When an AlCu(11-20) slab [R-3m, no. 166] (8.3 Å thick film) is calculated with DFT-r2SCAN, the density of states within about 0.2 eV of the Fermi level is 0.416 states/eV per atom.

When C54 titanium digermanide is calculated with DFT-r2SCAN, the density of states within about 0.2 eV of the Fermi level is 0.333 states/eV per atom.

When a Fe4Co(0001) slab [R-3m, no. 166] (4.1 Å thick film) is calculated with DFT-PBE, the density of states within about 0.2 eV of the Fermi level is 0.852 states/eV per atom, the spin polarisation near the Fermi level is -71.01 % and the largest spin moment on one atom is 2.890 μB.

We ran DFT-PBE on a MnP-type palladium monosilicide(100) slab (11.1 Å thick film) and found that its density of states within about 0.2 eV of the Fermi level is 0.369 states/eV per atom.

We ran DFT-r2SCAN on a MoGeSi(100) slab [Pmn21, no. 31] (3.4 Å thick film) and found that its density of states within about 0.2 eV of the Fermi level is 0.456 states/eV per atom.

We ran DFT-PBEsol on a VCrAs2(010) slab [Pmc21, no. 26] (6.2 Å thick film) and found that its density of states within about 0.2 eV of the Fermi level is 0.918 states/eV per atom.

We ran DFT-PBEsol on a B2 MgAu(110) slab [Pm-3m, no. 221] (9.2 Å thick film) and found that its density of states within about 0.2 eV of the Fermi level is 0.331 states/eV per atom.

When InGaAsSb [P3m1, no. 156] is calculated with AM05, the density of states within about 0.2 eV of the Fermi level is 0.099 states/eV per atom.

When an Y2In(11-20) slab [P63/mmc, no. 194] (8.0 Å thick film) is calculated with DFT-PBE, the density of states within about 0.2 eV of the Fermi level is 1.295 states/eV per atom.

When a sheet of MoPI [P63mc] (4 layers) is calculated with DFT-r2SCAN, the density of states within about 0.2 eV of the Fermi level is 0.371 states/eV per atom.

We ran revPBE on a NbIrSi(001) slab [Pnma, no. 62] (10.9 Å thick film) and found that its density of states within about 0.2 eV of the Fermi level is 0.691 states/eV per atom.

We ran DFT-r2SCAN on a TaAl(010) slab [Cmmm, no. 65] (19.0 Å thick film) and found that its density of states within about 0.2 eV of the Fermi level is 0.497 states/eV per atom.

We ran DFT-PBEsol on PtPd3Ni2Si3 [Amm2, no. 38] and found that its density of states within about 0.2 eV of the Fermi level is 0.217 states/eV per atom.

When TiNiSi2 [Pmn21, no. 31] is calculated with RPBE, the density of states within about 0.2 eV of the Fermi level is 0.362 states/eV per atom.

When a ZrTi2NbN4(11-20) slab [R3m, no. 160] (4.6 Å thick film) is calculated with DFT-PBE, the density of states within about 0.2 eV of the Fermi level is 0.584 states/eV per atom.

When an ordered TiSe0.5S0.5(11-20) slab [P-6m2, no. 187] (6.6 Å thick film) is calculated with DFT-PBEsol, the density of states within about 0.2 eV of the Fermi level is 0.766 states/eV per atom.

We ran DFT-PBEsol on a NbW(010) slab [Cmmm, no. 65] (6.8 Å thick film) (remark: doubtful) and found that its density of states within about 0.2 eV of the Fermi level is 0.950 states/eV per atom.

When NiCu2 [Immm, no. 71] is calculated with DFT-PBEsol (remark: doubtful), the density of states within about 0.2 eV of the Fermi level is 0.622 states/eV per atom.

We ran DFT-r2SCAN on MgSnAs2 [R3m, no. 160] (remark: doubtful) and found that its density of states within about 0.2 eV of the Fermi level is 0.031 states/eV per atom.

When L12 Ni3Fe [Pm-3m, no. 221] is calculated with DFT-PBEsol, the density of states within about 0.2 eV of the Fermi level is 0.724 states/eV per atom, the mean Fermi velocity is 3.356 10⁵ m/s, the spin polarisation near the Fermi level is -59.13 % and the largest spin moment on one atom is 2.928 μB. In the lab, it shows an ordered moment of 2.99 μB (Cu3Au type, for Fe, ordered state).

When a 2D form of 1T-titanium diselenide (layer number N = 1) is calculated with DFT-PBEsol, the density of states within about 0.2 eV of the Fermi level is 0.313 states/eV per atom.

We ran DFT-PBE on an YIrCoSi2(100) slab [I-4m2, no. 119] (7.9 Å thick film) and found that its density of states within about 0.2 eV of the Fermi level is 0.687 states/eV per atom.

When a fluorite-type nickel disilicide(111) slab (6.2 Å thick film) is calculated with DFT-PBE, the density of states within about 0.2 eV of the Fermi level is 0.428 states/eV per atom.

When a (100)-oriented film of Fe2Ni3 (approximately 7 Å thick, {211} in cubic notation, with platinum replacing the outermost nickel) is calculated with DFT-PBEsol, the density of states within about 0.2 eV of the Fermi level is 1.113 states/eV per atom, the spin polarisation near the Fermi level is -66.17 % and the largest spin moment on one atom is 2.900 μB.